Simulation summary

Compound & Symmetry & Case & Theory & Remark & Result \\
\hline
Ta10Ga6N & P-31m & Cd substituting for Ga, 1 in 12 & r²SCAN & doubtful: the average over energy may be far from the value at the Fermi level itself, and can even change the other way & near-Fermi-level density of states (DOS, window half-width ≈ 0.4 eV) 0.407 states/eV per atom \\
Ta₂MoWS₈ & Pmm2 & - & r²SCAN+rVV10 & - & near-Fermi-level density of states (DOS, window half-width ≈ 0.4 eV) 0.414 states/eV per atom; ΔE_mix vs. Pmma TaMoS₄ and Pmma TaWS₄ -0.042 meV per atom \\
Ta₄Mo₂RuCo & R-3m & vanadium substitutional on molybdenum, 1 in 8 & r²SCAN & doubtful & near-Fermi-level density of states (DOS, window half-width ≈ 0.4 eV) 0.468 states/eV per atom; spin polarisation of the electronic states near the Fermi level 25.50 %; total spin magnetic moment of the cell 4.243 μB; maximum site-projected spin moment 1.520 μB \\
CeRhP & I4₁md & - & HSE & - & near-Fermi-level density of states (DOS, window half-width ≈ 0.4 eV) 0.571 states/eV per atom \\
V₂Mo₂S₄Te₃Se & Pm & - & r²SCAN+D3(BJ) & - & near-Fermi-level density of states (DOS, window half-width ≈ 0.4 eV) 0.270 states/eV per atom; spin polarisation of the electronic states near the Fermi level -15.00 %; maximum site-projected spin moment 1.082 μB \\
CrMn₂Ni & P4/mmm & - & r²SCAN & doubtful & near-Fermi-level density of states (DOS, window half-width ≈ 0.4 eV) 0.740 states/eV per atom; maximum site-projected spin moment 3.295 μB \\
Mg3HfZr12 & P4/mmm & - & r²SCAN-L & - & near-Fermi-level density of states (DOS, window half-width ≈ 0.4 eV) 1.129 states/eV per atom \\
rock-salt InP & Fm-3m & - & rVV10 & - & near-Fermi-level density of states (DOS, window half-width ≈ 0.4 eV) 0.524 states/eV per atom \\
Mg₂TiRh₄In & P4/mmm & - & vdW-DF3-opt1 & - & near-Fermi-level density of states (DOS, window half-width ≈ 0.4 eV) 0.287 states/eV per atom \\
BaNi₂Al₉ & P6/mmm & - & rev-vdW-DF2 & - & near-Fermi-level density of states (DOS, window half-width ≈ 0.4 eV) 0.347 states/eV per atom \\
IrGe₄ & P3₁21 & bismuth substitutional on germanium (BiGe) (site 2 of 3), 1 in 24 & HSE & - & near-Fermi-level density of states (DOS, window half-width ≈ 0.4 eV) 0.153 states/eV per atom \\
Pd₂Cu₂Sn & C2/m & - & HSEsol & - & near-Fermi-level density of states (DOS, window half-width ≈ 0.4 eV) 0.287 states/eV per atom \\